Calculated properties

An O atom (bonded to 2 Ga and 1 Zn; 2.62 Å from the defect) at interstitial H (charge +1; as a hydroxyl; nearest metals Ga at 2.3 Å, Ga at 2.4 Å, Ga at 2.6 Å, Zn at 2.6 Å and Ga at 3.1 Å) in gallium zinc oxide (amorphous, 5 Ga per 1 Zn) was studied in DFT-r2SCAN (remark: not checked against measurements; a learned potential made the glass; without the cell's charged background, about 0.2 eV higher per unit of positive charge; with the core hole its sign may differ), where its initial-state oxygen 1s core-electron binding energy minus its mean value in the film without defects equals -0.08 eV and its ΔE$_B$(O 1s, initial state) with respect to the same site in the defect-free cell equals 0.08 eV.